When TiTa2Nb2(110) (C2/m, No. 12) (slab thickness = 4.3 Å) is calculated with HSE06, the calculated energy band gap is 0.00 eV.

When BaMg2PtAu(100) (I4mm, No. 107) (slab thickness = 4.4 Å) is calculated with r²SCAN, the calculated energy band gap is 0.00 eV.

When ZrCoGa2 (Cmcm, No. 63) is calculated with HSE06, the calculated energy band gap is 0.00 eV.

We ran HSE06 on the (100) surface of YMn2PN (Cmcm) (7.1 Å film) and found that its calculated energy band gap is 0.00 eV.